Calculated properties

Crystal, Space group, Case, Method, Remark, Result, observed
trigonal Bi₅SbSe₆, "P3m1, no. 156", -, GFN1-xTB (tight binding), -, mean atomic volume 26 A^3/atom, -
trigonal Fe₃Co₂Mn, "P3̄m1, no. 164", -, SevenNet-0 (machine-learned potential), without LO-TO splitting, highest phonon wavenumber at q = 0 (without LO–TO splitting) 253 cm-1, -
rhombohedral MgSiN₂, "R3m, no. 160", -, GW (G0W0 from PBEsol), -, calculated E_g 3.0 eV, MgSiN2 (Pna21): band gap 5.6 eV (X-ray emission and absorption)
orthorhombic ScZrVMn, "Pmmm, no. 47", -, SevenNet-l3i5 (machine-learned potential), not the ground state; without LO-TO splitting, highest phonon wavenumber at q = 0 (without LO–TO splitting) 270 cm-1, -
orthorhombic ordered Sn₀.₅Ge₀.₅O₂, "Cmmm, no. 65", -, HSE06, -, calculated smallest direct gap 2.826 eV, -
H4SnN2F2, C2/m, +0.75% shear strain between [001] and [010], GLLB-SC, -, electron band mass 0.47 m_e, -
tetragonal AlNbO₄, "P4̄m2, no. 115", -, optB86b-vdW, doubtful, electron band mass 0.72 m_e, -
trigonal MgZnSSe, "P3m1, no. 156", -, PBE, -, electron band mass 0.18 m_e, -
tetragonal Pb₂NbSnSe₆, "P4/mmm, no. 123", -, PBE, -, ΔE_f -0.2 eV/atom, -
tetragonal SiMoN₂, "P4/mmm, no. 123", -, PET-OMAD-S (machine-learned potential), -, C11 394.1 GPa; C12 270.9 GPa; C13 156.4 GPa; C33 403.2 GPa; C44 -44.71 GPa, -
Sn3HfO8, Cmmm, -, SevenNet-0 (machine-learned potential), without LO-TO splitting, highest phonon wavenumber at q = 0 (without LO–TO splitting) 715 cm-1, -
tetragonal BaIn₄Ga₃, "P4/mmm, no. 123", -, PBE, -, ΔE_f -0.2 eV/atom, -
hexagonal SnMoS₄, "P6̄m2, no. 187", +1.5% biaxial strain in the (0001) plane, PET-MAD-S 1.6+D3(BJ) (machine-learned potential), without LO-TO splitting, highest phonon wavenumber at q = 0 (without LO–TO splitting) 404 cm-1, -
Hf₃Se₅S, -, "nanosheet, +2.4% biaxial strain in its plane", TPSS, -, electron band mass 0.41 m_e, -
cubic Dy₃AlN, "Pm3̄m, no. 221", -, PBEsol, -, net magnetic moment μ 2.9 Bohr magnetons per atom, -
rhombohedral Mo₆NiSe₈, "R3̄, no. 148", -, PBEsol, -, mean atomic volume 19 A^3/atom, -
monoclinic Cd₃S₂Te, "C2/m, no. 12", -, PBEsol, -, cell parameter a 17.41 angstrom; unit cell dimension b 3.914 angstrom; c lattice constant 8.049 angstrom; theoretical density 6.570 g/cc; mean distance to the closest neighbouring atom 2.691 angstrom; angle β between the conventional lattice vectors a and c 102.7 degrees, -
ScGa2AlO6, R3, -1% uniaxial strain along [11-20], PBE, -, cell parameter a 5.098 angstrom; c lattice constant 13.61 angstrom; theoretical density 5.037 g/cc; mean distance to the closest neighbouring atom 1.935 angstrom; minimum first-shell coordination distance d_min of O 1.896 angstrom; maximum distance from O to its first-shell neighbors 2.213 angstrom, -
MgZnSc4O8, F-43m, -, MACE-MPA-0 (machine-learned potential), -, isotropic shear modulus μ (Hill approximation) 70.24 GPa; Young's modulus (Voigt–Reuss–Hill average) 182.1 GPa; C11 217.8 GPa; C12 114.4 GPa; C44 86.25 GPa; Poisson's ratio ν_H in the Hill approximation 0.296, -
NaCl-type CaSe, -, -, PBE, -, cell parameter a 5.963 angstrom; theoretical density 3.729 g/cc; mean distance to the closest neighbouring atom 2.982 angstrom; minimum first-shell coordination distance d_min of Se 2.982 angstrom; maximum distance from Se to its first-shell neighbors 2.982 angstrom, "a = 5.91 Å (host lattice for dilute Eu2+ doping), density 3.8 g/cm³"
NiCuAl2, P4/mmm, "+3% uniaxial strain along [001], other dimensions held", r2SCAN, -, calculated E_g 0.0 eV, -
L10 AuCu, -, +2% biaxial strain in the (001) plane, PBEsol, -, lowest Γ-point phonon frequency excluding acoustic modes (imaginary reported as negative) 169.7 cm-1, -
orthorhombic TlAlPAs, "Pmm2, no. 25", -, PBEsol, -, theoretical density 5.662 g/cc; mean distance to the closest neighbouring atom 2.466 angstrom; cell parameter a 4.100 angstrom; unit cell dimension b 4.135 angstrom; c lattice constant 5.835 angstrom; ⟨d⟩ from the Tl site to its 4 NNs 2.618 angstrom, -
trigonal TiSnS₄, "P3m1, no. 156", -, PBE+D3(BJ), -, calculated E_g 0.4 eV, -